Calculated properties

zinc-blende GaN (F-43m), at 4 GPa | GW (G₀W₀@PBE) | calculated bandgap energy 2.91 eV [experiment: GaN (zinc blende, F-43m) at ambient pressure: band gap 3.28 eV (direct)]
K2BaGeO4 (I-4), at 12 GPa | HSE06@PBE | calculated bandgap energy 5.33 eV
Si2CO6 (C2), -1% biaxial strain in the (001) plane | DFT (LDA) | calculated bandgap energy 6.32 eV
BeZn3Te4 (P3m1), +1.8% shear strain between [1-100] and [0001] | DFT-HSE06 | calculated bandgap energy 2.54 eV